Computed values

When (dimethylamino)dimethyl(octyl)silane adsorbed on amorphous SiO₂ with 4.1 OH per 100 Å² of surface (2.90 nm² supercell) is calculated with optB88-vdW//r²SCAN+rVV10 (remark: not checked against measurements; crowded by its periodic images; one patch of a glass that a learned potential made; the slab has a lower form), the molecular adsorption energy (negative if bound) is -1.67 eV.
We ran optB88-vdW//r²SCAN+rVV10 on Mo(CO)6 adsorbed on a full inhibitor layer of acetylacetone (enol) (bound by Hacac + NH2* → C5H7O2* + NH3; 3.4 per nm²) on amorphous Si3N4 with 4.3 NH2 and 4.3 NH per nm² (1.16 nm² cell) (remark: not checked against measurements; one patch of a glass that a learned potential made; the slab has a lower form) and found that its molecular adsorption energy (negative if bound) is -0.62 eV.